Computed values

compound	method	remark	thermochemical threshold energy at 0 K [eV]
dissociative attachment of a free electron to MoO2Cl2(AsH3) (gas phase, products MoOCl2(AsH3)⁻ and O)	PBE0-D3(BJ)//ωB97X-D3(BJ)	not checked against measurements	3.58